Calculated properties

amorphous Si$_3$N$_4$ with surface densities of 4.3 NH$_2$ and 4.3 NH per nm², reaction C5H9O2* + H2O → tBuCOOH + OH* at a full inhibitor layer of pivalic acid (bound by tBuCOOH + NH2* → C5H9O2* + NH3; 3.4 per nm²), 1.16 nm² periodic slab, gas held at 10 Pa
functional: transition-state theory on ωB97M-V//r2SCAN+rVV10
remark: r2SCAN+rVV10 missed its lab check on layers' densities and losses; a higher saddle may lie on the way; its edge-sharing tetrahedra may be unusually reactive; one patch of a glass that a learned potential made; the loss may only thin the layer; the slab has a lower form
log10 of the site-normalised net rate (s⁻¹) at 150 °C, parallel reactions not considered: -8.5
log10 of the site-normalised net rate (s⁻¹) at 250 °C, parallel reactions not considered: -7.0
log10 of the site-normalised net rate (s⁻¹) at 350 °C, parallel reactions not considered: -5.9
log10 of the site-normalised net rate (s⁻¹) at 450 °C, parallel reactions not considered: -5.2

Cu(111) with an adatom, reaction Cu* + 2 Hacac(g) → Cu(acac)2(g) + H2(g) at the added Cu atom (originally bonded to 3 Cu), 1.37 nm² cell
functional: r2SCAN+rVV10
remark: not checked against measurements
energy of the overall reaction per atom removed: 0.07 eV

CH$_2$CCHC* + O* → CHCCHC* + OH* on Ru(0001)
functional: harmonic transition-state theory on rev-vdW-DF2
remark: this method missed its lab check on barriers
log10 of the forward rate constant in site⁻¹ s⁻¹ at 200 °C and unit coverages: -1.7
log10 of the forward rate constant in site⁻¹ s⁻¹ at 300 °C and unit coverages: 0.9
log10 of the forward rate constant in site⁻¹ s⁻¹ at 400 °C and unit coverages: 2.8
log10 of the reverse reaction rate per site in s⁻¹ at unit coverages and 300 °C: 4.1

reaction Ir(acac)* + O* → Ir(CH3C(O)CC(CH3)O)* + OH* on Ir(211), acac: acetylacetonate
functional: harmonic transition-state theory on r2SCAN+rVV10//rev-vdW-DF2
remark: the same calculation in rev-vdW-DF2 missed its lab check on barriers
log10 of the forward rate constant in site⁻¹ s⁻¹ at 200 °C and unit coverages: -4.3
log10 of the forward rate constant in site⁻¹ s⁻¹ at 300 °C and unit coverages: -1.2
log10 of the forward rate constant in site⁻¹ s⁻¹ at 400 °C and unit coverages: 1.0
log10 of the reverse reaction rate per site in s⁻¹ at unit coverages and 300 °C: -2.4

indium gallium oxide (amorphous, 1 In per 2 Ga), O atom (neighbours Ga at 1.89 Å (which has 5 O), In at 2.07 Å (5 O), In at 2.19 Å (5 O); 2.36 Å from the defect) at an O vacancy (charge +1; the missing O was bonded to 1 In and 2 Ga; nearest metals Ga at 1.8 Å, Ga at 1.9 Å, In at 2.0 Å, Ga at 3.0 Å and Ga at 3.3 Å)
functional: LAK on r2SCAN geometries
remark: a learned potential made the glass; this form is never the stable one in HSE06
local s spin magnetization inside the PAW sphere: 0.009 electrons
p-projected spin density integrated over the atomic PAW sphere: 0.060 electrons

the gas-phase reaction Ta(NtBu)H(NMe2)2 → Ta(NtBu)(NMe2) + HNMe2
functional: ωB97M-V//PBE0-D3(BJ)
remark: not checked against measurements; the saddle lies below the separated products
H$_{TS}$ − H$_{reactants}$ at 298 K, single step: 248.4 kJ mol⁻¹
single-step Gibbs free energy barrier at 298 K and 1 bar: 249 kJ mol⁻¹
single-step Gibbs free energy barrier at 500 K and 1 bar: 251 kJ mol⁻¹
single-step Gibbs free energy barrier at 700 K and 1 bar: 253 kJ mol⁻¹

indium zinc oxide (amorphous, 1 In per 3 Zn), O atom (bonded to 1 In and 3 Zn; 3.76 Å from the defect) at an O vacancy (charge +2; the missing O was bonded to 2 In and 2 Zn; nearest metals Zn at 1.8 Å, Zn at 2.4 Å, In at 2.6 Å, Zn at 2.6 Å and In at 2.7 Å)
functional: HSE06 on r2SCAN geometries
remark: such values missed their lab check; a learned potential made the glass
¹⁷O quadrupolar coupling constant C_Q: -2.31 MHz

reaction in which H$_2$O$_2$ in water oxidizes the germanium–silicon bond of the SiGe model cluster Ge(SiH$_3$)F$_2$-SiH$_3$, microsolvated by 3 additional H2O, c(etchant) = 1 mol/L, oxidation in multiple steps
functional: ωB97M-V/SMD//B3LYP-D4
remark: this method missed its lab check; ωB97M-V's barriers for Ge and SiGe are far above those from measured etch rates
Gibbs free energy of activation ΔG‡ at 25 °C for the greatest climb from the reactants or any previously reached minimum: 74.1 kJ mol⁻¹
log10 of the pseudo-first-order Eyring rate constant per bond in s⁻¹ at 25 °C and 1 mol/L etchant: -0.2
log_10 of the second-order transition-state theory rate constant per bond in M⁻¹ s⁻¹ (25 °C, dilute limit): -0.2